r²SCAN predicts that V4CP2 (P-62m, No. 189) has a single-crystal elastic constant C11 of 380 GPa, a single-crystal elastic constant C12 of 137 GPa, a single-crystal elastic constant C13 of 154 GPa, a single-crystal elastic constant C33 of 344 GPa and a single-crystal elastic constant C44 of 164 GPa.

r2SCAN+rVV10 gives YbOCl (ytterbium oxide chloride) (R-3m, No. 166) an electron DOS effective mass of 14 mₑ, a N_C (300 K) of 1.3e+21 cm⁻³, an energy of the next same-spin conduction band above the lowest conduction band of 0.00 eV, an exchange splitting between the conduction band minima of the two spin channels of 4.02 eV, an effective mass (holes) of 3.8 mₑ and a hole density-of-states effective mass of 2.4 mₑ.

r²SCAN gives Ba8Ag2In3 (Cmmm, No. 65) a Ba-5d N(E_F) per eV per Ba atom of 0.85, an Ag-4d N(E_F) per eV per Ag atom of 0.017, an In-5s N(E_F) per eV per In atom of 0.034 and an In-5p N(E_F) per eV per In atom of 0.75.

r2SCAN+rVV10 gives Ca6PdBi2 (P-62m) a magnetization M of 0.1 μ_B/atom.

r²SCAN predicts that Zr5Ge3 (P63/mcm) has a 4d orbital population per Zr atom (occupied states) of 3.1, an occupied Zr 4d band centre relative to E_F of -1.92 eV, a 4s orbital population per Ge atom (occupied states) of 1.3, an occupied Ge 4s band centre relative to E_F of -8.98 eV, a 4p orbital population per Ge atom (occupied states) of 3.1 and an occupied Ge 4p band centre relative to E_F of -2.87 eV.

r²SCAN predicts that BiMg2HfO6 (R3, No. 146) has a valence-band hole effective mass within the ab plane of 4.8 mₑ and a hole effective mass along c of 5.3 mₑ.

r²SCAN predicts that Hf6AlSn2 (P-62m) has a wavelength of the reflectance dip of 410 nm and a dip reflectance of 40 %.

r2SCAN+U gives NiSbO(PO4)2 (Pnma, No. 62) a 3p orbital population per P atom (occupied states) of 1.0, an occupied P 3p band centre relative to the VBM of -5.24 eV, a 2p orbital population per O atom (occupied states) of 5.0 and an occupied O 2p band centre relative to the VBM of -2.99 eV.